Compound & Space group & Case & Theory & Result \\
\hline
gadolinium aluminum oxide (Gd$_3$AlO) & Pm-3m & (1 1 1) face & r2SCAN meta-GGA & specific surface energy 1.14 J/m^2 \\
sodium lithium aluminum telluride (Na$_2$LiAl$_{13}$Te$_{20}$) & P1 & (1 -1 0) face & r2SCAN meta-GGA & specific surface energy 0.16 J/m^2 \\
copper magnesium oxide (CuMg$_4$O$_5$) & Pnnm & - & HSE06 hybrid DFT & volume per atom 9.4 Å^3/atom \\
Fe9Zn & R-3m & - & r2SCAN meta-GGA & volumetric mass density 7.96 g/cm³; energy relative to competing phases 16 meV atom⁻¹; cohesive energy (E$_{coh}$) 4.33 eV/atom; density of states at the Fermi level 0.72 per eV per atom \\